Computed values

An O atom (bonded to 2 Ga; 2.68 Å from the defect) at an O vacancy holding one H (charge +1; as H on metal; the missing O was bonded to 3 Ga; nearest metals Ga at 1.6 Å, Ga at 2.0 Å, Ga at 3.0 Å, Ga at 3.1 Å and Zn at 3.3 Å) in amorphous Ga-Zn oxide (Ga:Zn = 5:1) was studied in r²SCAN (remark: such values missed their lab check; a learned potential made the glass; includes a lasting rearrangement of the glass), where its quadrupole coupling C_Q of ¹⁷O equals -5.13 MHz and its field-gradient asymmetry η equals 0.62.

Within HISS, a nearest-neighbor C(O)–Va(O) pair in β-Ga₂O₃ (C2/m) (at O sites with 3 Ga neighbors (average 1.91 Å) and 4 Ga neighbors (average 2.01 Å), spin moment 1 μB in the -1 charge state and 0 μB in the -2 charge state, with the -2 charge state in a metastable structure) (remark: one charge is never the lowest (negative U); this method missed its lab check) is found to have a transition level above valence band (-1/-2) of 4.68 eV and a transition level below conduction band (-1/-2) of 0.71 eV.